| Formula | System | Functional | Remark | Result |
|---|---|---|---|---|
| transition state of the gas-phase protolysis Ni(CH2CHCH2)Cp + CH3OH → Ni(CH3O)Cp + CH3CHCH2 | reaction path with spin multiplicity 1 | ωB97X-D3(BJ) | spin-contaminated | Ni-C distance (breaking bond) 2.06 Å; Ni-C Mayer bond order (breaking bond) 0.94; H-O distance (breaking bond) 1.25 Å; H-O Mayer bond order (breaking bond) 0.38; Ni-O distance (forming bond) 1.89 Å; Ni-O Mayer bond order (forming bond) 0.56 |
| gas-phase ligand exchange NiCp2 + Al(CH3)3 → Ni(CH3)Cp + Al(CH3)2Cp | - | ωB97X-D3(BJ) | - | Ni-C distance (new bond in the first product) 1.95 Å; Ni-C Mayer bond order (new bond in the first product) 1.05; Hirshfeld charge on the Ni in the first product 0.28 e; Al-C distance (new bond in the second product) 2.26 Å; Al-C Mayer bond order (new bond in the second product) 1.88; Hirshfeld charge on the Al in the second product 0.50 e |
| reactant complex of the gas-phase ligand exchange NiCp2 + Al(CH3)3 → Ni(CH3)Cp + Al(CH3)2Cp | triplet spin state | ωB97X-D3(BJ) | - | Ni-C distance (bond that the reaction breaks) 2.19 Å; Ni-C Mayer bond order (bond that the reaction breaks) 1.84; Al-C distance (bond that the reaction breaks) 1.96 Å; Al-C Mayer bond order (bond that the reaction breaks) 1.08; Ni-C distance (bond that the reaction forms) 4.17 Å; Ni-C Mayer bond order (bond that the reaction forms) 0.00 |
| product complex of the gas-phase protolysis Ni(CH2CHCH2)Cp + CH3OH → Ni(CH2CHCH2)(CH3O) + CpH | spin multiplicity 1 | ωB97X-D3(BJ) | - | Ni-C distance (bond that the reaction breaks) 2.18 Å; Ni-C Mayer bond order (bond that the reaction breaks) 0.78; H-O distance (bond that the reaction breaks) 4.56 Å; H-O Mayer bond order (bond that the reaction breaks) 0.00; Ni-O distance (bond that the reaction forms) 1.82 Å; Ni-O Mayer bond order (bond that the reaction forms) 0.74 |
| gaseous Ni(CO)2⁺ | doublet, cation of: dicarbonylnickel | ωB97X-D3(BJ) | - | Ni-C distance (center to ligand) 1.942 Å; C-Ni-C angle 180 degrees |
| intermediate of the gas-phase ligand exchange Ni(CH2CHCH2)Cp + Al(CH3)2Cl → NiCpCl + Al(CH2CHCH2)(CH3)2 | singlet, both breaking and forming bonds present | ωB97X-D3(BJ) | spin-contaminated | Ni-C distance (bond that the reaction breaks) 2.08 Å; Ni-C Mayer bond order (bond that the reaction breaks) 0.92; Al-Cl distance (bond that the reaction breaks) 2.30 Å; Al-Cl Mayer bond order (bond that the reaction breaks) 0.59; Ni-Cl distance (bond that the reaction forms) 2.24 Å; Ni-Cl Mayer bond order (bond that the reaction forms) 0.60 |
| intermediate of the gas-phase ligand exchange Ni(CH2CHCH2)Cp + Al(CH3)3 → Ni(CH3)Cp + Al(CH2CHCH2)(CH3)2 | singlet, both breaking and forming bonds present | ωB97X-D3(BJ) | - | Ni-C distance (bond that the reaction breaks) 2.04 Å; Ni-C Mayer bond order (bond that the reaction breaks) 1.17; Al-C distance (bond that the reaction breaks) 2.30 Å; Al-C Mayer bond order (bond that the reaction breaks) 0.34; Ni-C distance (bond that the reaction forms) 1.98 Å; Ni-C Mayer bond order (bond that the reaction forms) 0.81 |
| gaseous Ni(CO)3(NH3) | name: amminetricarbonylnickel | ωB97X-D3(BJ) | - | Ni-C distance (center to ligand) 1.805 Å; Ni-N distance 2.136 Å; C-Ni-C angle 112 degrees; C-Ni-N angle 107 degrees |
| gaseous Ni(CO)2 | - | PBE0-D3(BJ) | - | Ni-C distance (centre to ligand) 1.748 Å; intrinsic atomic orbital charge on the central Ni 0.23 e; Bader charge on the central Ni 0.35 e |
| gaseous Ni(CO)2(PF3)⁻ | doublet, anion of: dicarbonyl(trifluorophosphine)nickel | ωB97X-D3(BJ) | - | Ni-C distance (center to ligand) 1.768 Å; Ni-P distance 2.025 Å; C-Ni-C angle 125 degrees; smallest C-Ni-P angle 117 degrees; largest C-Ni-P angle 118 degrees |
| gaseous Ni(dmp)2 | dmp: 3-dimethylaminopropyl | PBE0-D3(BJ) | - | Ni-C distance (centre to ligand) 1.907 Å; Ni-N distance (centre to ligand) 2.106 Å; intrinsic atomic orbital charge on the central Ni 0.59 e; Bader charge on the central Ni 0.55 e |
| product complex of the gas-phase protolysis Ni(CH2CHCH2)Cp + CH3OH → Ni(CH3O)Cp + CH3CHCH2 | spin multiplicity 1 | ωB97X-D3(BJ) | - | Ni-C distance (bond that the reaction breaks) 2.03 Å; Ni-C Mayer bond order (bond that the reaction breaks) 1.18; H-O distance (bond that the reaction breaks) 2.46 Å; H-O Mayer bond order (bond that the reaction breaks) 0.00; Ni-O distance (bond that the reaction forms) 1.82 Å; Ni-O Mayer bond order (bond that the reaction forms) 0.80 |